Computed values

When cubic AlLaO3 (+1% uniaxial strain along [110]) is calculated with GGA-PBEsol, the average electron effective mass is 0.52 m₀.

When ordered Mg0.5Zn0.25Hg0.25S0.25Te0.75 [No. 25] (+1% biaxial strain in the (001) plane) is calculated with LDA, the average electron effective mass is 0.10 m₀.

When HfZr2SnO8 [C222] is calculated with mBJ (remark: doubtful), the average electron effective mass is 1.09 m₀.

When ordered Sn0.875Ge0.125O [No. 8] is calculated with rSCAN, the average electron effective mass is 0.34 m₀.

We ran r2SCAN+D3(BJ) on MgZn4Te5 [R3m] and found that its average electron effective mass is 0.13 m₀.

We ran r²SCAN on ordered NaTa0.5Nb0.5S3 [No. 146] and found that its average electron effective mass is 0.55 m₀.

When ordered Hg0.2Zn0.8Se0.8Te0.2 [No. 44] (+2.4% biaxial strain in the (001) plane, other dimensions held) is calculated with GGA-PBE (remark: doubtful: the gap is so narrow that the bands may be inverted), the average electron effective mass is 0.04 m₀.

We ran GLLB-SC on a nanosheet of MoSeTe and found that its average electron effective mass is 0.59 m₀.